Computed values

Calculations on Ti3Te5Se (R3) with HSE06+D3(BJ) yield a theoretical band-gap energy of 0.00 eV. With PBEsol, we obtain for CsO4I (F-43m) a VRH Poisson's ratio of 0.320, a polycrystalline longitudinal sound velocity of 2.048 km s⁻¹, a transverse wave speed cT in a polycrystalline solid of 1.053 km s⁻¹ and a Debye temperature from elastic constants of 120.2 K. Calculations on Pt2ZrSSe5 (P3m1) (+2.25% uniaxial deformation along [0001]) with r2SCAN+D3(BJ) yield a DOS within ~0.2 eV of EF of 0.104 states/eV per atom. With LDA, we obtain for Mg5S4Te (I-4m2) (-2% isotropic strain within the (001) plane) an energy difference ΔE with respect to the unstrained lattice of 2.905 meV per atom and an average in-plane stress (tensile positive) of -1.002 GPa. Calculations on Ge5Si3 (R3m) (-1.2% uniaxial deformation along [11-20]) with PET-OMAD-S (machine-learned potential) (remark: without LO-TO splitting) yield a highest-frequency Γ mode without LO–TO splitting of 400 cm^-1. Calculations on tungsten(IV) sulfide (P6_3/mmc) (lattice parameters set to WSe2 values) with evGW0@r2SCAN yield a theoretical band-gap energy of 1.12 eV. Experiment gives unstrained WS2 (P63/mmc) a band gap of 1.4 eV (bulk, indirect). Calculations on Zr2PS2 (C2/m) with LDA yield a cell volume per atom of 19.5 Å3/atom. Calculations on Cu2PtMg (P4/mmm) with r2SCAN yield a cell volume per atom of 13.5 Å3/atom.